AlCuNb (I4mm), (110) surface plane, d$_{slab}$ = 12.2 Å by HSE06 hybrid DFT -> density of states within about 0.2 eV of the Fermi energy 0.356 states/eV per atom
fcc Zr, (110) surface plane, d$_{slab}$ = 7.9 Å by HISS -> density of states within about 0.2 eV of the Fermi energy 0.887 states/eV per atom
Nb4GaGe (P4/mcc), (101) surface, 8.0 Å film by vdW-DF2 -> density of states within about 0.2 eV of the Fermi energy 0.897 states/eV per atom
Zr3CP (Cmcm), (100) surface, 3.4 Å film by BLYP -> density of states within about 0.2 eV of the Fermi energy 1.072 states/eV per atom
MgHf2S4 (C2/m), (001) surface, 11.0 Å film by r2SCAN meta-GGA (remark: doubtful) -> density of states within about 0.2 eV of the Fermi energy 0.405 states/eV per atom
Mg2Au2Ag (P4/mbm), (101) surface, 11.9 Å film by r2SCAN meta-GGA -> density of states within about 0.2 eV of the Fermi energy 0.318 states/eV per atom
CrNb$_{2}$Ta$_{2}$N$_{5}$ (I4mm), (110) surface plane, d$_{slab}$ = 4.3 Å by BEEF-vdW (remark: not the ground state) -> density of states within about 0.2 eV of the Fermi energy 0.548 states/eV per atom, DOS spin polarization near E$_{F}$ 4.60 %, largest local spin magnetic moment μ$_{spin}$ 2.710 μ_B
TiTa2Nb6 (C2/m), (001) surface, 15.1 Å film by r2SCAN meta-GGA -> density of states within about 0.2 eV of the Fermi energy 1.347 states/eV per atom